Calculated properties

SevenNet-l3i5 (machine-learned potential) predicts that InBa3O4F (space group I4/mcm) has a Voigt–Reuss–Hill shear modulus of 23.33 GPa, a VRH-averaged elastic modulus E of 62.77 GPa, an elastic constant C11 of 94.18 GPa, an elastic constant C12 of 50.60 GPa, an elastic constant C13 of 47.58 GPa and an elastic constant C33 of 134.3 GPa. AM05 predicts that Ni2C (space group Pnnm) has a density of states within about 0.2 eV of the Fermi energy of 0.248 states/eV per atom.